Simulation summary

formula & space group & system & functional & remark & result \\
\hline
Li$_2$PbGeS$_3$Se & Cmm2 & Cm order with 44% unlike pairs & PET-OMat-S (machine-learned potential) & - & polycrystalline shear modulus in the Voigt-Reuss-Hill approximation 9.80 GPa; VRH-averaged elastic modulus E 25.30 GPa; frequency of the highest optical mode at Γ in the computed cell 384.5 1/cm; relative energy vs. the Cm ordering with 50% heteroatomic pairs 2.185 meV per atom; ν$_{VRH}$ 0.291; longitudinal wave velocity of the polycrystalline aggregate 2.769 km s⁻¹ \\
CsTlMg$_2$Sb$_2$ & P$\bar{3}$m1 & - & MACE-MPA-0 (machine-learned potential) & - & polycrystalline shear modulus in the Voigt-Reuss-Hill approximation 12.92 GPa; VRH-averaged elastic modulus E 32.21 GPa; elastic stiffness constant C$_{11}$ 46.16 GPa; elastic stiffness constant C$_{12}$ 16.66 GPa; elastic stiffness constant C$_{13}$ 10.91 GPa; elastic stiffness constant C$_{33}$ 28.50 GPa \\
Sr$_2$IrCoSi$_2$ & P$\bar{4}$m2 & - & SevenNet-0 (machine-learned potential) & doubtful: it relaxed to a cell whose proportions differ from the given one's by over 8% & polycrystalline shear modulus in the Voigt-Reuss-Hill approximation 21.82 GPa; VRH-averaged elastic modulus E 55.57 GPa; elastic stiffness constant C$_{11}$ 109.9 GPa; elastic stiffness constant C$_{12}$ 39.52 GPa; elastic stiffness constant C$_{13}$ 27.21 GPa; elastic stiffness constant C$_{33}$ 33.33 GPa \\
zinc-blende ZnPo & - & - & LDA & - & polycrystalline shear modulus in the Voigt-Reuss-Hill approximation 17.03 GPa; VRH-averaged elastic modulus E 45.50 GPa; elastic stiffness constant C$_{11}$ 60.62 GPa; elastic stiffness constant C$_{12}$ 39.12 GPa; elastic stiffness constant C$_{44}$ 23.17 GPa; ν$_{VRH}$ 0.336 \\
C$_{20}$F$_{18}$N$_4$ & P$\bar{1}$ & - & rVV10 & - & polycrystalline shear modulus in the Voigt-Reuss-Hill approximation 3.64 GPa; VRH-averaged elastic modulus E 9.97 GPa; ν$_{VRH}$ 0.368 \\
Ta4Ni3 & P6/mmm & - & EAM (force field) & - & polycrystalline shear modulus in the Voigt-Reuss-Hill approximation 39.94 GPa; VRH-averaged elastic modulus E 109.8 GPa; elastic stiffness constant C$_{11}$ 239.8 GPa; elastic stiffness constant C$_{12}$ 120.9 GPa; elastic stiffness constant C$_{13}$ 76.26 GPa; elastic stiffness constant C$_{33}$ 292.2 GPa \\
In6GaAlN8 & P3m1 & - & GFN1-xTB (tight binding) & - & polycrystalline shear modulus in the Voigt-Reuss-Hill approximation 32.97 GPa; VRH-averaged elastic modulus E 87.20 GPa; elastic stiffness constant C$_{11}$ 130.0 GPa; elastic stiffness constant C$_{12}$ 60.41 GPa; elastic stiffness constant C$_{13}$ 52.57 GPa; elastic stiffness constant C$_{33}$ 145.2 GPa \\
Y$_6$ScAlN$_8$ & P2/m & - & PET-OMAD-S (machine-learned potential) & - & polycrystalline shear modulus in the Voigt-Reuss-Hill approximation 110.5 GPa; VRH-averaged elastic modulus E 273.0 GPa; ν$_{VRH}$ 0.236; longitudinal wave velocity of the polycrystalline aggregate 7.515 km s⁻¹; polycrystalline transverse sound velocity 4.420 km s⁻¹; Debye characteristic temperature from elastic data 617.7 K \\
Zn$_3$Al$_2$O$_6$ & R3m & - & rigid-ion Morse (force field) & - & polycrystalline shear modulus in the Voigt-Reuss-Hill approximation 39.92 GPa; VRH-averaged elastic modulus E 112.2 GPa; elastic stiffness constant C$_{11}$ 252.6 GPa; elastic stiffness constant C$_{12}$ 205.4 GPa; elastic stiffness constant C$_{13}$ 134.0 GPa; elastic stiffness constant C$_{33}$ 319.1 GPa \\
SrCu$_3$Ge$_4$O$_{12}$ & Im$\bar{3}$ & on the lattice of SrCu3Sn4O12 & MACE-MPA-0 (machine-learned potential) & - & polycrystalline shear modulus in the Voigt-Reuss-Hill approximation 17.62 GPa; VRH-averaged elastic modulus E 49.28 GPa; elastic stiffness constant C$_{11}$ 149.1 GPa; elastic stiffness constant C$_{12}$ 47.11 GPa; elastic stiffness constant C$_{44}$ 6.97 GPa; ν$_{VRH}$ 0.399 \\
KGeP & R3m & - & PET-OMat-S (machine-learned potential) & - & polycrystalline shear modulus in the Voigt-Reuss-Hill approximation 22.98 GPa; VRH-averaged elastic modulus E 56.03 GPa; elastic stiffness constant C$_{11}$ 73.22 GPa; elastic stiffness constant C$_{12}$ 16.49 GPa; elastic stiffness constant C$_{13}$ 13.72 GPa; elastic stiffness constant C$_{33}$ 65.33 GPa \\
Cu3Pb & R-3m & - & PET-OMat-S (machine-learned potential) & - & polycrystalline shear modulus in the Voigt-Reuss-Hill approximation 18.74 GPa; VRH-averaged elastic modulus E 52.52 GPa; energy relative to the Pmmn phase -37.18 meV per atom; ν$_{VRH}$ 0.402; longitudinal wave velocity of the polycrystalline aggregate 3.313 km s⁻¹; polycrystalline transverse sound velocity 1.343 km s⁻¹ \\
Hg2Cd3Te5 & R3m & - & Stillinger-Weber (force field) & - & polycrystalline shear modulus in the Voigt-Reuss-Hill approximation 17.61 GPa; VRH-averaged elastic modulus E 46.42 GPa; elastic stiffness constant C$_{11}$ 68.18 GPa; elastic stiffness constant C$_{12}$ 30.88 GPa; elastic stiffness constant C$_{13}$ 28.48 GPa; elastic stiffness constant C$_{33}$ 70.44 GPa \\
Ta$_2$Ti$_2$WRu$_3$ & P4mm & - & SevenNet-0 (machine-learned potential) & - & polycrystalline shear modulus in the Voigt-Reuss-Hill approximation 36.80 GPa; VRH-averaged elastic modulus E 103.9 GPa; elastic stiffness constant C$_{11}$ 252.4 GPa; elastic stiffness constant C$_{12}$ 176.9 GPa; elastic stiffness constant C$_{13}$ 173.8 GPa; elastic stiffness constant C$_{33}$ 214.2 GPa \\
GaAl$_2$As$_3$ & P3m1 & - & PET-OMat-S (machine-learned potential) & - & polycrystalline shear modulus in the Voigt-Reuss-Hill approximation 39.65 GPa; VRH-averaged elastic modulus E 98.65 GPa; ν$_{VRH}$ 0.244; Vickers hardness (empirical model) 5.988 GPa; longitudinal wave velocity of the polycrystalline aggregate 5.356 km s⁻¹; polycrystalline transverse sound velocity 3.117 km s⁻¹ \\
MnGe$_2$ & I4/mmm & - & HISS & doubtful & polycrystalline shear modulus in the Voigt-Reuss-Hill approximation 23.38 GPa; VRH-averaged elastic modulus E 62.29 GPa; elastic stiffness constant C$_{11}$ 84.17 GPa; elastic stiffness constant C$_{12}$ 37.13 GPa; elastic stiffness constant C$_{13}$ 53.55 GPa; elastic stiffness constant C$_{33}$ 116.7 GPa \\
AsGaCl$_6$ & R$\bar{3}$ & - & PBEsol & - & polycrystalline shear modulus in the Voigt-Reuss-Hill approximation 23.41 GPa; VRH-averaged elastic modulus E 56.82 GPa; elastic stiffness constant C$_{11}$ 56.40 GPa; elastic stiffness constant C$_{12}$ 9.50 GPa; elastic stiffness constant C$_{13}$ 25.38 GPa \\
Sr$_2$AuSb & Fm$\bar{3}$m & - & WC & - & polycrystalline shear modulus in the Voigt-Reuss-Hill approximation 25.65 GPa; VRH-averaged elastic modulus E 64.30 GPa; elastic stiffness constant C$_{11}$ 87.18 GPa; elastic stiffness constant C$_{12}$ 21.52 GPa; elastic stiffness constant C$_{44}$ 21.74 GPa \\
CsUF6 & R-3 & - & LDA+U & doubtful & polycrystalline shear modulus in the Voigt-Reuss-Hill approximation 8.40 GPa; VRH-averaged elastic modulus E 22.32 GPa; elastic stiffness constant C$_{11}$ 49.36 GPa; elastic stiffness constant C$_{12}$ 17.30 GPa; elastic stiffness constant C$_{13}$ 4.79 GPa; elastic stiffness constant C$_{33}$ 45.39 GPa \\
Ti3Au5 & P4/mmm & - & PET-OMat-S (machine-learned potential) & - & polycrystalline shear modulus in the Voigt-Reuss-Hill approximation 30.33 GPa; VRH-averaged elastic modulus E 85.02 GPa; elastic stiffness constant C$_{11}$ 153.3 GPa; elastic stiffness constant C$_{12}$ 149.4 GPa; elastic stiffness constant C$_{13}$ 120.8 GPa; elastic stiffness constant C$_{33}$ 209.2 GPa \\
AgNi3Sn3 & Cm & - & PET-OMat-S (machine-learned potential) & - & polycrystalline shear modulus in the Voigt-Reuss-Hill approximation 35.22 GPa; VRH-averaged elastic modulus E 94.44 GPa; ν$_{VRH}$ 0.341; longitudinal wave velocity of the polycrystalline aggregate 4.125 km s⁻¹; polycrystalline transverse sound velocity 2.027 km s⁻¹; Debye characteristic temperature from elastic data 260.0 K \\
CuGa3As2Se2 & P-4m2 & - & MACE-MPA-0 (machine-learned potential) & - & polycrystalline shear modulus in the Voigt-Reuss-Hill approximation 28.56 GPa; VRH-averaged elastic modulus E 73.93 GPa; elastic stiffness constant C$_{11}$ 108.5 GPa; elastic stiffness constant C$_{12}$ 26.16 GPa; elastic stiffness constant C$_{13}$ 47.97 GPa; elastic stiffness constant C$_{33}$ 78.34 GPa \\
CsKHgPb & Ama2 & - & r2SCAN & - & polycrystalline shear modulus in the Voigt-Reuss-Hill approximation 5.05 GPa; VRH-averaged elastic modulus E 13.32 GPa; ν$_{VRH}$ 0.320; longitudinal wave velocity of the polycrystalline aggregate 1.857 km s⁻¹; polycrystalline transverse sound velocity 0.956 km s⁻¹ \\
Ga$_2$Al$_3$N$_4$P & I$\bar{4}$m2 & - & PET-OMAD-S (machine-learned potential) & - & polycrystalline shear modulus in the Voigt-Reuss-Hill approximation 78.07 GPa; VRH-averaged elastic modulus E 201.4 GPa; elastic stiffness constant C$_{11}$ 258.5 GPa; elastic stiffness constant C$_{12}$ 96.11 GPa; elastic stiffness constant C$_{13}$ 131.3 GPa; elastic stiffness constant C$_{33}$ 205.7 GPa \\